Calculated properties

crystal  system  theory  remark  ET,vert(-1→-2) − EV(GaAs) [eV]  E(q = -2, geometry of q = -1) − E(q = -2, relaxed geometry) [eV]  ET,vert(-2→-1) − EV(GaAs) [eV]  E(q = -1, geometry of q = -2) − E(q = -1, relaxed geometry) [eV]  mass-weighted distortion ΔQ (-1/-2) [amu^½ Å]
an As vacancy near the interface of pseudomorphic In0.5Ga0.5P on GaAs(001)  2.1 Å into the GaAs from interface 1, at a site bonded to 4 Ga  HSE  one site in one model; one charge is only metastable; includes a wider rearrangement of the stack; this method missed its lab check; includes rebonding  1.61  0.33  0.60  0.68  15.9